First-principles data

r2SCAN+U run on Mg6ZnVO8 in P4/mmm finished: formation energy = -2.74 eV per atom
r²SCAN run on orthorhombic CdSnO3 finished: density = 7.65 g/cm³, energy above competing phases = 9 meV/atom, cohesive energy = 4.21 eV/atom [observed: density = 7.615 g/cm³ (perovskite type, X-ray cell volume)]
r2SCAN+rVV10 run on SrMg2Te3 in Pnma finished: volume = 30.4 Å³ per atom
r²SCAN run on Cr2(TeO3)3 in P-3c1 finished: bulk modulus = 25 GPa
r2SCAN+rVV10, against HSE06's band edges run on Li3ZnGa2AlS7 in P1, P on S's site finished: defect's acceptor level, above the valence-band top = 1.06 eV, defect's deepest level, from the nearer band edge = 1.06 eV, peak energy of the acceptor's emission = 2.36 eV, defect's classical barrier to capture = 2.84 eV
r²SCAN run on Ca3N2 in P-1 finished: mean surface energy of the equilibrium shape = 0.45 J/m², share of the equilibrium shape on its main form of face = 65 %, flatness of the equilibrium shape = 3.5, elongation of the equilibrium shape = 1.16, sphericity of the equilibrium shape = 0.67, formation energy of a 5 nm particle = -0.773 eV per atom
PBEsol run on NaNbO3 in P-1 finished: net magnetic moment = 0.00 μB per atom
r²SCAN run on SnB4O7 in P2/c finished: formation energy = -2.32 eV per atom